Computed values

Ta5Mo4 (I4/mmm) by r2SCAN+SOC => density of states N(E) averaged over approximately E_F ± 0.2 eV 0.674 states/eV per atom
ordered PdGe0.5Si0.5(110) surface (P4mm), 14.5 Å film by OFR2 => density of states N(E) averaged over approximately E_F ± 0.2 eV 0.239 states/eV per atom
HfPd2Au(110) surface (P4/mmm), 7.3 Å film by HSE => density of states N(E) averaged over approximately E_F ± 0.2 eV 0.370 states/eV per atom
Zr4AsN2S(11-20) surface (P-6m2), 6.8 Å film by vdW-DF2 => density of states N(E) averaged over approximately E_F ± 0.2 eV 0.584 states/eV per atom
Mo4Cr3 (I4/mmm) by r2SCAN+rVV10 => density of states N(E) averaged over approximately E_F ± 0.2 eV 0.618 states/eV per atom
PtPd2Ag6(100) surface (C2/m), 16.9 Å film by vdW-DF3-opt2 => density of states N(E) averaged over approximately E_F ± 0.2 eV 0.324 states/eV per atom
Hf2GaN(10-10) surface (P6_3/mmc), 13.8 Å film by r²SCAN => density of states N(E) averaged over approximately E_F ± 0.2 eV 0.480 states/eV per atom
PdCuGa(100) surface (I4mm), 6.2 Å film by GGA-PBEsol => density of states N(E) averaged over approximately E_F ± 0.2 eV 0.467 states/eV per atom
SrIr2In2(100) surface (P4/nmm), 4.5 Å film by TASK => density of states N(E) averaged over approximately E_F ± 0.2 eV 0.442 states/eV per atom
Li2UN2 (P-3m1) by mBEEF => density of states N(E) averaged over approximately E_F ± 0.2 eV 0.699 states/eV per atom, spin polarisation of the electronic states near the Fermi level 99.82 %, largest on-site spin moment 1.980 Bohr magnetons
Pu2TaRh9(0001) surface (P-3m1), 20.4 Å film by GGA-PBEsol => density of states N(E) averaged over approximately E_F ± 0.2 eV 2.959 states/eV per atom
ScRhAs(001) surface (Pnma), 7.5 Å film by GGA-PBEsol => density of states N(E) averaged over approximately E_F ± 0.2 eV 0.712 states/eV per atom
hexagonal ditungsten trinitride, ultrathin sheet, 1 layer by rVV10 => density of states N(E) averaged over approximately E_F ± 0.2 eV 0.410 states/eV per atom
YSc2S3 (P-3m1), (10-10) surface, 12.9 Å film by GGA-PBEsol => density of states N(E) averaged over approximately E_F ± 0.2 eV 0.562 states/eV per atom
MgScPt, (001) film, about 8 Å thick (on the ordered crystal's own axes), with Ti for the outermost Sc by MVS => density of states N(E) averaged over approximately E_F ± 0.2 eV 0.752 states/eV per atom
Cd4SnSe5(110) surface (I4/mmm), 11.4 Å film by r²SCAN => density of states N(E) averaged over approximately E_F ± 0.2 eV 0.132 states/eV per atom